DFT results

TiN(001)/m-ZrO2(010)/TiN(001) stack with 5.5 extra O atoms per nm², O atom (bonded to 2 Ti at 1.99 to 2.14 Å and 2 Zr at 2.17 to 2.23 Å; 1.8 Å into the monoclinic ZrO2(010) from the electrode's outer plane) in a stack by PBEsol ΔSCF on r2SCAN geometries (remark: atoms' shifts narrowly missed their lab check; one small model of the interface; the oxide's binding energies are probably too high) -> O 1s binding energy relative to the Fermi level, calibrated to one measured line 530.36 eV
monoclinic HfO2(010) between TiN(001) electrodes with 3.7 more O per nm², Hf atom (bonded to 6 O at 1.98 to 2.29 Å; bonded to the added O; 3.0 Å into the monoclinic HfO2(010) from the electrode's outer plane) at interstitial O (2.0 Å into the monoclinic HfO2(010) from the electrode's outer plane) in a stack by PBEsol ΔSCF on r2SCAN geometries (remark: atoms' shifts narrowly missed their lab check; one small model of the interface; includes a wider rearrangement of the stack; the oxide's binding energies are probably too high) -> Hf 4f XPS binding energy difference (solid vs. Fermi level minus gas-phase HfF4 vs. vacuum level) -8.74 eV